Compound, Symmetry, observed, Method, Remark, E_f [eV per atom]
lithium niobite (LiNbO2), "R3m, No. 160", -, DFT-r2SCAN, -, -2.64
WNi4, I4/m, -, DFT-HSE06, -, 0.06
ordered Mg0.5Zn0.5Se, "R3m, No. 160", -, vdW-DF3-opt1, doubtful: it includes the strain energy of another functional's geometry, -0.95
YSbO4, "I41/a, No. 88", -, AM05, doubtful: it includes the strain energy of another functional's geometry, -2.26
Zr2TaCN2, "Imm2, No. 44", -, DFT-PBEsol, -, -1.43
Ta2TiSb, "Ama2, No. 40", -, DFT-PBEsol, -, -0.23
YLi3As2, "P-3m1, No. 164", -, DFT-HSE06, doubtful: it includes the strain energy of another functional's geometry, -1.16
Sr2Ba4Te5S, "Cm, No. 8", -, DFT-HSE06, -, -2.04
NaAlP2Se3S3, P1, -, r²SCAN+D3(BJ), -, -0.71
VTi3C2N2, "Cmmm, No. 65", -, DFT-HSE06, doubtful: it includes the strain energy of another functional's geometry, -1.32
In4NP2As, "Cm, No. 8", -, MACE-MPA-0 (machine-learned potential), -, -0.08
Si2STeSe2, "Cm, No. 8", -, r²SCAN+D3(BJ), -, -0.45
Ti2Mo2S5Se3, P3m1, -, DFT (LDA), -, -1.09
Zn3CdMgSe5, "R3m, No. 160", -, SevenNet-0 (machine-learned potential), -, -0.79
AlMo2Ti3, "P4/mmm, No. 123", -, DFT-r2SCAN, -, -0.25
CsNO2, Imm2, CsNO2 (Pm-3m): formation enthalpy -369.45 kJ/mol (298.15 K), AM05, -, -1.19
NbTa2C3, "Immm, No. 71", -, DFT-PBEsol, -, -0.67
SrRu2As2, I4/mmm, -, AM05, -, -0.64
Ga2ZnIr3, "P4/mmm, No. 123", -, DFT-r2SCAN, -, -0.42
Ga2AlNa3O6, "C2/m, No. 12", -, PBEsol+D3(BJ), doubtful: it includes the strain energy of another functional's geometry, -2.36
WTaGe2, "Pm, No. 6", -, DFT-PBEsol, -, 0.09
GaAlNa2Se4, "I-42m, No. 121", -, TM, -, -0.97
Mg4Se3Te, R3m, -, r²SCAN+SOC, doubtful: it includes the strain energy of another functional's geometry, -1.34
AlTi2C, "R-3m, No. 166", -, PET-OMat-S (machine-learned potential), -, -0.71
ordered Ge0.7Sn0.3, "Imm2, No. 44", -, vdW-DF3-opt2, doubtful: it includes the strain energy of another functional's geometry, 0.04
GaCo2Ru, "Fm-3m, No. 225", -, TPSS, -, -0.05
YClBr2, "C2/m, No. 12", -, PET-MAD-S 1.6+D3(BJ) (machine-learned potential), -, -2.47
Al2Li2Se3Te, "C2, No. 5", -, r²SCAN+D3(BJ)-ATM, doubtful: it includes the strain energy of another functional's geometry, -1.14
In2Cu2Co, "P3m1, No. 156", -, DFT-PBEsol, -, 0.10
NaClF, "I4/mmm, No. 139", -, PET-MAD-S 1.6 (machine-learned potential), -, -1.94
MnCr2Ti, "F-43m, No. 216", -, BEEF-vdW, -, -0.07
In2Ga3As4Sb, "Cm, No. 8", -, r²SCAN+D3(BJ), doubtful: it includes the strain energy of another functional's geometry, -0.35